PBEsol predicts that the 180° domain wall on (010) in polar orthorhombic (Pca21) ZrO2 (with the tetragonal pattern reversed and the polar layers in register, which is locally Pbca, at +2% biaxial strain across the polar axis) (remark: not checked against measurements) has a domain wall energy density of 25 mJ/m², a barrier for the whole wall to move one step with oxygen crossing the cation plane of 205.8 mJ/m² and a wall polarization change ΔP, with oxygen crossing the cation layer of 139.0 μC/cm2.

optB88-vdW on rev-vdW-DF2 geometries gives an ordered monolayer of the amine C6H7N (R-NH2 → RNH2*, R = phenyl) on bare Mo(110) (3.58 molecules per nm², 1 per cell) (remark: not checked against measurements; noisy by about 0.05 eV) a Φ_bare of 4.84 eV.

r²SCAN+rVV10 on rev-vdW-DF2 geometries gives an ordered monolayer of the amine C8H19N (R-NH2 → RNH2*, R = octyl) on bare TiN(100) surface (molecules packed at 3.74 per nm², 1 to a cell) (remark: this kind of calculation missed its lab check; such changes were mostly too negative) a WF shift vs. uncoated substrate of -1.59 eV.

r²SCAN-D4//PBE0-D3(BJ) gives the gas-phase reaction MnCl3 → MnCl2 + Cl a bond dissociation enthalpy, ΔH_298 of 219.5 kJ mol⁻¹.

r²SCAN+rVV10 gives Si(100)-(2×1), with one H on each dimer atom, after replacing 5.1 H per nm² by Cl (1.18 nm² cell) a number of back bonds broken in the simulation cell of 0.0.

HSE06 predicts that the point defect Au_i in β-Si3N4 (spin magnetic moments of 0 and 1 μB in charge states +1 and 0, respectively) (remark: such energies were too low in their lab check) has an E_em for electron capture at q = +1 (vertical, if radiative) of 1.47 eV, an optical ionization energy (vertical) for electron detrapping from charge 0 of 3.40 eV, a vertical emission energy for radiative hole capture at charge state 0 of 2.37 eV and a vertical optical ionization energy, hole to the valence band, initial charge state +1 of 4.30 eV.

vdW-DF2 gives tBuOH adsorbed on bare NiSi(010), in the setting Pnma, whose b is the shortest axis (coverage 0.89 per nm², intact) (remark: not checked against measurements; the thin slab distorts; the surface is metastable, as it has a lower form) an E_ad (negative values indicate attraction to the surface) of -0.72 eV.

transition-state theory on ωB97M-V//r²SCAN+rVV10 gives dicarbonyl(methylcyclopentadienyl)(nitrosyl)molybdenum adsorbed on a full inhibitor layer of aniline (bound by aniline + OH* → C6H6N* + H2O; 4.5 per nm²), less one molecule per cell, on amorphous Al2O3 with 7.2 OH per nm² (1.11 nm² cell) (remark: not checked against measurements; one patch of a glass that a learned potential made; the slab has a lower form; with estimated vibrations) an activation energy of non-dissociative desorption at 250 °C (Arrhenius) of 0.60 eV, a log10[k_des,mol (s⁻¹)] at 150 °C of 10.7, a log10[k_des,mol (s⁻¹)] at 250 °C of 12.1 and a log10[k_des,mol (s⁻¹)] at 350 °C of 13.0.

PBE0-D3(BJ)//ωB97X-D3(BJ) predicts that the gas-phase dissociative ionization e⁻ + MoCl(NCMe)2 → Mo(NCMe)2⁺ + Cl + 2 e⁻ (NCMe: acetonitrile) (remark: not checked against measurements) has a thermodynamic energy threshold E_thr at 0 K of 8.31 eV.

LAK on r²SCAN geometries gives an O atom (bonded to 1 In, 1 Ga and 1 Zn at 1.85 to 2.02 Å) in amorphous InGaZnO_x (In/Ga/Zn molar ratio 2/2/1) (non-defective cell, melt-quench realization 1) (remark: such values missed their lab check; a learned potential made the glass) a nuclear quadrupole coupling constant C_Q of ¹⁷O of 5.44 MHz.

transition-state theory on r²SCAN+rVV10 predicts that the reaction Ru(EtCp)2 → C14H17Ru* + H* (by C-H scission; Ru(EtCp)2 = bis(ethylcyclopentadienyl)ruthenium) at a full inhibitor layer of aniline (bound by aniline → C6H6N* + ½ H2; 1.9 per nm²) on clean (0001) facet of Ru (10 Pa gas pressure, 1.57 nm² cell) (remark: not checked against measurements; assumes that the H is carried off; with estimated vibrations) has a log10 of the net rate per site in s⁻¹ at 150 °C, for this reaction in the absence of competing ones of 4.2, a log10 of the net rate per site in s⁻¹ at 250 °C, for this reaction in the absence of competing ones of 4.1 and a log10 of the net rate per site in s⁻¹ at 350 °C, for this reaction in the absence of competing ones of 4.1.

r²SCAN+rVV10//rev-vdW-DF2 predicts that CH3CH2O* → CH3CHO* + H* on W(110) (remark: not checked against measurements) has a ΔE_rxn (species adsorbed separately) of -0.48 eV.

scalar-relativistic LDA predicts that a pair of neutral Mg and Au atoms in vacuum (head-on impact, CM-frame energies, lowest electronic state obtained) (remark: not checked against measurements) has a classical turning point at 1000 eV of 0.556 Å and a classical turning point at 3000 eV of 0.3846 Å.

ωB97X-D3(BJ) gives gaseous NbO(OH)3⁻ (doublet, anion of: trihydroxooxoniobium) a smallest niobium–oxygen internuclear separation (central atom to ligand) of 1.739 Å, a longest Nb–O distance from the central atom to a ligand of 2.043 Å, a smallest O–Nb–O bond angle of 81 deg and a maximum bond angle θ(O-Nb-O) of 117 deg.

RPBE//rev-vdW-DF2 predicts that CH2CH2CH2C* → CHCH2CH2C* + H* on Ir(111) has an energy barrier for the surface reaction from the adsorbed initial state of 0.62 eV.

HSE06 gives an O vacancy (charge +1; the missing O was bonded to 1 Ga and 3 Zn; nearest metals Ga at 1.7 Å, Zn at 1.8 Å, Zn at 2.6 Å, Zn at 2.6 Å and Zn at 3.5 Å) in amorphous Ga-Zn-O with Ga:Zn = 1:2 (remark: not checked against measurements; a learned potential made the glass) an energy measured from the midpoint of the two neighbouring charge states' energies (never thermodynamically stable if positive) of 0.67 eV.

BEEF-vdW on rev-vdW-DF2 geometries predicts that an ordered monolayer of the phosphonic acid C2H7O3P (R-PO(OH)2 → RPO3H* + ½ H2, R = ethyl) on clean Co(0001) single-crystal surface (remark: not checked against measurements; a small difference, which magnifies errors) has a differential reaction energy per molecule from 3.17 to 3.81 molecules/nm² (negative = favorable) of -0.7 eV and a differential reaction energy per molecule from 3.81 to 4.76 molecules/nm² (negative = favorable) of -1.5 eV.

r²SCAN-D4/SMD//B3LYP-D4 with no outer waters gives the aqueous equilibrium [WO2F(OH)(H2O)2] + HF ⇌ [WO2F2(H2O)2] + H2O (remark: not checked against measurements, and ωB97M-V/SMD's mean absolute error on binding constants is 8.1 log units) a log10(K_eq) at T = 25 °C of 5.7.

r²SCAN+rVV10 gives the reaction SiMe3(NMe2) → SiMe3* + NMe2* (dissociative adsorption) on unpassivated Cu(100) surface (cell cross-section 1.01 nm² parallel to the surface) (remark: not checked against measurements) an energy of adsorption before reaction, with negative values for bound states of -1.08 eV and an energy of the product relative to the separated reactants of -0.82 eV.

PBE0-D3(BJ)/SMD//B3LYP-D4 gives the aqueous cleavage of the Si-N bond of Si(OSi(OH)3)(OH)2-NHSiH3 (a cluster model of nitride with silica on it) by water (3 additional explicit water molecules, pure water, associative mechanism) (remark: this method missed its lab check; in ωB97M-V/SMD it lies below a neighboring minimum, so is no barrier from that side) a free energy of the second transition state (2 hydrogen transfers) with respect to the isolated reactants at 25 °C of 55.9 kJ mol⁻¹.

CCSD(T)//PBE0-D3(BJ) gives the gas-phase reaction Sn(OiPr)2 → SnH(OiPr) + Me2CO (remark: not checked against measurements) a ΔrH(298 K) of 142.7 kJ mol⁻¹.

r²SCAN+rVV10 gives polar orthorhombic Hf0.5Zr0.5O2 (space group 29) with cation-site Ca at 3.12% and compensating O vacancies on 1.56% of the O sublattice (in-plane cell vectors of the polar phase's (001) plane scaled by +3% biaxial strain, own orientation of lowest energy, one special quasi-random Zr16Hf15CaO63 cell) an effective coordination number of calcium of 5.9, an average bond length of Ca of 2.324 Å, an effective coordination number of hafnium of 6.4, an average bond length of Hf of 2.135 Å, an effective coordination number of zirconium of 6.4 and an average bond length of Zr of 2.151 Å.

HISS + transition-state theory with a kT/h prefactor gives an O vacancy near the interface of amorphous SiO2 on amorphous InGaZnO4 (model 2) (5.4 Å into the amorphous SiO2 from interface 1, total charge 0, reaction: Si-Si + H2 → Si-H + H-Si) (remark: one path at one site in one model; may include a change elsewhere in the stack; not checked against measurements) a log10(k_forward [s⁻¹]), ZPE included, at 125 °C of -17.6, a log10(k_forward [s⁻¹]), ZPE included, at 400 °C of -4.9, a zero-point-corrected log10 of the reverse reaction rate in s⁻¹ at 125 °C of -22.5 and a zero-point-corrected log10 of the reverse reaction rate in s⁻¹ at 400 °C of -7.8.

PBEsol + Boltzmann transport with a constant mean free path gives L12 Pt3Ga (space group Pm-3m) (r2SCAN structure) (remark: not checked against measurements; the lattice has imaginary phonons at 295 K in one or more functionals) a transverse Lorentz-force magnetoresistance Δρ/ρ (mean over three axes, B × MFP = 100 T nm) of 1.0 %, a transverse Lorentz-force magnetoresistance Δρ/ρ (mean over three axes, B × MFP = 1000 T nm) of 31 %, a three-axis-averaged longitudinal orbital magnetoresistance at Bλ = 100 T·nm of 0.87 % and a three-axis-averaged longitudinal orbital magnetoresistance at Bλ = 1000 T·nm of 26 %.